Calculated properties

According to mBEEF, TeSe<sub>2</sub>O<sub>6</sub> [P2<sub>1</sub>/c, #14] (remark: doubtful: it includes the strain energy of another functional's geometry) has a heat of formation of -0.93 eV atom⁻¹.